Simulation summary

With r2SCAN on r2SCAN+rVV10 geometries, we obtain for a C atom (bonded to H, O and 2 C) of intact adsorbed AlMe2(OiPr) on β-Si3N4 (0001) with surface densities of 6.0 nm⁻² for OH and 6.0 nm⁻² for NH (θ = 0.67 nm⁻²) (remark: the surface is metastable, as it has a lower form) a Bader charge of C (ground state) of 0.47 e, a Bader charge of C (with the core hole, counting its charge) of -0.58 e and an adsorbate's gain of Bader electrons with the core hole (which overstates the charge transfer) of 0.09.
Calculations on a C atom (in C6H16NSi; bonded to 3 H and C; one of 4 alike) of reacted SiH3(NiPr2) (split into C6H16NSi (on Cu) and H (on Cu)) on pristine Cu(100) (θ = 0.99 nm⁻²) with r2SCAN on r2SCAN+rVV10 geometries (remark: other products may be lower; the hole is probably overscreened in this small cell; a charge-transfer final state, so the main line may lie higher) yield a Bader charge of C (with the core hole, counting its charge) of -1.11 e and an adsorbate's gain of Bader electrons with the core hole (which overstates the charge transfer) of 0.43.
Calculations on a C atom (bonded to 2 O and C) of intact adsorbed EtCOOH on fluorinated monoclinic HfO2(-111), with 18.3 F per nm² (coverage 0.76 per nm²) with r2SCAN on r2SCAN+rVV10 geometries (remark: the surface is metastable, as it has a lower form; a bond of the surface opens) yield a Bader charge of C (ground state) of 1.55 e.
With r2SCAN on r2SCAN+rVV10 geometries, we obtain for a C atom (bonded to H and C, and to Al of the surface) of intact adsorbed C2H2 on pristine α-Al2O3(0001) (θ = 0.73 nm⁻²) a Bader charge of C (ground state) of -0.37 e, a Bader charge of C (with the core hole, counting its charge) of -1.45 e and an adsorbate's gain of Bader electrons with the core hole (which overstates the charge transfer) of 0.30.